Nb<sub>3</sub>TeBr<sub>7</sub> (P3m1) by HSE06+D3(BJ) -> computed band gap 1.53 eV
Bi<sub>3</sub>SbSeTe<sub>5</sub> (Pm), biaxial ε<sub>∥</sub> = -0.5%, (001) plane by HSEsol -> computed band gap 0.55 eV
In2GaBNP3 (P1) by GW (G₀W₀@r²SCAN) -> computed band gap 0.70 eV
ZrGe<sub>4</sub>SiN<sub>8</sub> (I-4) by RS-DDH -> computed band gap 3.29 eV
ZrTeSe4 (C2/m), -3% biaxial strain in the (100) plane by PBE0-1/3 -> computed band gap 1.87 eV
GaNaGeO<sub>4</sub> (I-4) by r2SCAN meta-GGA -> computed band gap 3.98 eV
ZnCd<sub>5</sub>SSe<sub>5</sub> (P3m1) by DFT (PBEsol) -> computed band gap 0.50 eV
Ga<sub>3</sub>Cu<sub>2</sub>NiZrSc<sub>2</sub> (Amm2) by HSE06 hybrid DFT -> computed band gap 0.00 eV